Simulation summary

CdZn3Se2STe (Cmm2); Stillinger-Weber (force field); V/N: 24.7 A^3/atom